Simulation summary

crystal & symmetry & system & theory & remark & result & lab value \\
\hline
rhombohedral KNdO$_{2}$ & R$\bar{3}$m & +1% biaxial strain in the (10-10) plane & DFT (PBEsol) & - & out-of-plane strain normal to (10$\bar{1}$0) -0.442 % & - \\
cubic ZrTa$_{3}$ & Fm$\bar{3}$m & on the lattice of TiTa3 & DFT (r2SCAN) & - & density of states N(E) averaged over approximately E$_{F}$ ± 0.2 eV 1.371 states/eV per atom; mean Fermi speed 5.161 10⁵ m/s; VRH shear modulus G 51.89 GPa; isotropic Young's modulus in the Voigt–Reuss–Hill (VRH) scheme 143.9 GPa; elastic stiffness coefficient c$_{11}$ 266.2 GPa; elastic stiffness coefficient c$_{12}$ 183.3 GPa & - \\
orthorhombic CsKMgPb & Amm2 & - & WC & - & enthalpy of formation -0.21 eV per atom & - \\
SrCaV2O7 & C2 & - & hybrid DFT (HSE06) & - & theoretical density 3.314 g/cm3; mean nearest-neighbour distance 1.818 Å; lattice constant a 7.433 Å; b-axis lattice constant 9.488 Å; c lattice constant 4.959 Å; conventional unit cell angle β 101.8 degrees & - \\
orthorhombic CaB$_{2}$O$_{4}$ & Cccm & - & r²SCAN-L & - & lowest photon energy hν with α ≥ 10 μm⁻¹ 7.979 eV; reflectance at 589 nm 7.102 %; optical constant n at 589 nm 1.727; Im(ñ) at 589 nm 0.000; optical constant n at 193 nm 1.929; Im(ñ) at 193 nm 0.056 & - \\
Zr2SnB & R-3m & - & PBEsol+SOC & - & atomic volume 18.8 A^3/atom & - \\
monoclinic FeSeO & P2$_{1}$/c & +2.4% biaxial strain in the (100) plane, other dimensions held & hybrid DFT (HSE06) & doubtful: the k-points may have missed a band edge, or a crossing of bands & theoretical E$_{g}$^dir 3.078 eV & - \\
rhombohedral PtNi$_{2}$Ge$_{4}$ & R$\bar{3}$m & +2.4% biaxial strain in the (0001) plane, other dimensions held & PET-OMat-S (machine-learned potential) & - & strain energy E$_{s}$ 15.02 meV atom⁻¹; ⟨σ$_{∥}$⟩ (tension positive) 5.979 GPa & - \\
tetragonal TaPd & P4/nmm & - & vdW-DF3-opt1 & - & density of states N(E) averaged over approximately E$_{F}$ ± 0.2 eV 0.597 states/eV per atom; mean Fermi speed 4.574 10⁵ m/s & - \\
orthorhombic Y$_{4}$S$_{3}$O$_{4}$ & Amm2 & at 1.5 GPa & hybrid DFT (HSE06) & - & lattice constant a 8.099 Å; b-axis lattice constant 3.749 Å; c lattice constant 11.98 Å; theoretical density 4.708 g/cm3; mean nearest-neighbour distance 2.255 Å; shortest Y nearest-neighbour distance 2.179 Å & - \\
open-framework Si (Si24) & - & +1.6% uniaxial strain along [001] & DFT (PBEsol) & doubtful: the result may have an error that comes from the set-up or the analysis & electron band mass 0.28 m_0 & unstrained Si (phase not stated): electron mass 0.19 m_e (light electrons (smaller of two masses)) \\
tetragonal Co$_{4}$Ni$_{4}$N & I4/mmm & +1.2% uniaxial strain along [001] & hybrid DFT (HSE06) & - & density of states N(E) averaged over approximately E$_{F}$ ± 0.2 eV 0.351 states/eV per atom; spin polarization near the Fermi level -41.98 %; maximum local spin moment 2.137 μB & - \\
tetragonal Ti$_{5}$MoRh$_{4}$ & P4/mmm & - & MACE-MPA-0 (machine-learned potential) & - & lowest zone-centre optic mode frequency (negative when imaginary) 50.13 cm⁻¹ & - \\
NbMoCo & Cm & at 7.5 GPa & DFT (r2SCAN) & - & lattice constant a 8.006 Å; b-axis lattice constant 7.377 Å; c lattice constant 6.114 Å; theoretical density 9.660 g/cm3; mean nearest-neighbour distance 2.521 Å; shortest Mo nearest-neighbour distance 2.422 Å & - \\
rhombohedral Mg$_{3}$Ga$_{2}$O$_{6}$ & R3m & - & DFT (PBEsol) & without LO-TO splitting & highest-frequency Γ mode without LO–TO splitting 680 cm⁻¹ & - \\
tetragonal Sr$_{2}$MgHgAs$_{4}$ & I$\bar{4}$m2 & - & mBEEF & - & density of states N(E) averaged over approximately E$_{F}$ ± 0.2 eV 0.112 states/eV per atom & - \\